{"compound": "SnS with 10^18.5 sodium dopant atoms per cubic centimetre, synthesized at 280 °C with the anion share set to 1", "method": "VASP (PBEsol)", "remark": "an upper limit", "common logarithm of the compensating charge per cubic centimetre": 12}
{"compound": "thallium(III) chloride (TlCl3)", "space_group": "Cmcm, No. 63", "method": "r2SCAN+rVV10", "heat of formation [eV atom⁻¹]": -0.86, "expt.": "TlCl3 (CrCl3 type): formation enthalpy -315 kJ/mol, or -0.816 eV/atom"}
{"compound": "Li2CaO2", "space_group": "P-3m1", "method": "DFT-r2SCAN", "heat of formation [eV atom⁻¹]": -2.45}
{"compound": "CsCl-type CuSc", "system": "(211) slab", "method": "DFT-r2SCAN", "E_surf [J/m^2]": 1.57}
{"compound": "Th4C3O", "space_group": "Pm-3m, No. 221", "system": "(100) slab", "method": "DFT-r2SCAN", "E_surf [J/m^2]": 0.94}
{"compound": "RuAcGe2", "space_group": "Cmcm, No. 63", "method": "DFT-r2SCAN", "V/N [A^3/atom]": 21.9}
{"compound": "RuY2Ge", "space_group": "Fm-3m, No. 225", "system": "(110) slab", "method": "DFT-r2SCAN", "E_surf [J/m^2]": 0.86}
{"compound": "Ba2Na", "space_group": "I4/mmm, No. 139", "method": "DFT-PBE", "net magnetic moment μ [Bohr magnetons per atom]": 0.00}